Compound	Symmetry	Case	Theory	Average volume per atom [Å³/atom]
B2AsSb	P-4m2	ε_biax = -2% in the (001) plane	MACE-MPA-0+D3(BJ) (machine-learned potential)	15.4
ordered Hg0.2Zn0.8Te	I-4m2	-	SevenNet-l3i5 (machine-learned potential)	30.9
Ba2BiTaO6	R-3	ε_biax = -1% in the (0001) plane	DFT (PBE)	16.0
W4S7Se	P3m1	+0.5% biaxial strain in the (0001) plane	PBE+D3(BJ)	17.9